Computed values

Calculations on an O vacancy with added 2 F near the interface of amorphous SiO2 on amorphous InGaZnO4 (model 2) (1.3 Å into the amorphous InGaZnO4 from interface 2) with DFT (r2SCAN) (remark: one site in one model; a lower structure may be missing; not checked against measurements) yield a binding energy (positive if bound) relative to 2 separate atoms of interstitial F 7.0 Å into the amorphous InGaZnO4 (Fermi level at the VBM of amorphous InGaZnO4) of 1.46 eV, a binding energy (positive if bound) relative to 2 separate atoms of interstitial F 7.0 Å into the amorphous InGaZnO4 (Fermi level at mid-gap of amorphous InGaZnO4) of 2.54 eV and a binding energy (positive if bound) relative to 2 separate atoms of interstitial F 7.0 Å into the amorphous InGaZnO4 (Fermi level at the CBM of amorphous InGaZnO4) of 2.54 eV.